First-principles data

Crystal  Symmetry  Case  Method  Remark  Solution energy (against bulk Ru) [eV]
Ta₂N  P-31m  Ru at an interstitial site  RPBE on r²SCAN geometries  not checked against measurements; a lower, disordered structure isn't counted  6.51